DFT results

We ran a collision-limit estimate on r2SCAN-D4//PBE0-D3(BJ) on the gas-phase reaction [In(OSiMe3)3]2 → 2 In(OSiMe3)3 (remark: not checked against measurements) and found that its upper limit of log10 k∞ (k∞ in s⁻¹) at 200 °C is -5.9, its upper limit of log10 k∞ (k∞ in s⁻¹) at 300 °C is -0.9 and its upper limit of log10 k∞ (k∞ in s⁻¹) at 400 °C is 2.6.
When the gas-phase reaction Cu(hfac)(vtms) → Cu(vtms) + hfac (hfac: hexafluoroacetylacetonato, vtms: vinyltrimethylsilane) is calculated with a collision-limit estimate on PBE0-D3(BJ) (remark: not checked against measurements), the upper limit of log10 k∞ (k∞ in s⁻¹) at 200 °C is -32.0, the upper limit of log10 k∞ (k∞ in s⁻¹) at 300 °C is -22.6 and the upper limit of log10 k∞ (k∞ in s⁻¹) at 400 °C is -16.0.